With r2SCAN+rVV10, we obtain for P21/c Ba3P14(010) on I-42d CuInS2(110) an ideal work of separation of 0.541 J/m^2, a closest atomic contact across the interface of 2.11 Å and an interfacial dipole of -1.02 eV.
Calculations on hexagonal Pt2Ge(10-10) on orthorhombic PtO2(100) with r2SCAN+rVV10 (remark: this method failed a lab check: work of separation) yield an ideal work of separation of 2.74 J/m^2.
With dielectric-dependent PBE0, we obtain for a film of amorphous Hf0.8Al0.2O1.16N0.5 on 4H-SiC (remark: a learned potential made the glass) a computed energy gap of the insulator of 4.32 eV.
Calculations on orthorhombic Ag3Sn(100) on an orthorhombic CaNb2O4(010) substrate with r2SCAN+rVV10 with HSE06 band edges (remark: this method failed a lab check: a barrier's change between two metals on one substrate) yield an electron Schottky barrier of 2.04 eV and a hole Schottky barrier of 0.0493 eV.
With HSE06 with r2SCAN's spin-orbit shift, we obtain for 1L-PtTeSe/1L-WSeS a computed band gap E_g of WSeS of 1.90 eV and a computed band gap E_g of PtTeSe of 1.13 eV.
With r2SCAN+rVV10, we obtain for rhombohedral RbLaS2(0001) on rhombohedral SbI3(0001) an ideal work of separation of 0.189 J/m^2, a closest atomic contact across the interface of 3.79 Å and an interfacial dipole of -1.60 eV.
Calculations on cubic RhSi(110) on cubic InP(110) with r2SCAN+rVV10 (remark: this method failed a lab check: work of separation) yield an ideal work of separation of 1.41 J/m^2.
With r2SCAN+rVV10, we obtain for F-43m AlSb(110) on Ia-3 In2O3(110) an ideal work of separation of 1.31 J/m^2, a closest atomic contact across the interface of 1.76 Å and an interfacial dipole of 0.677 eV.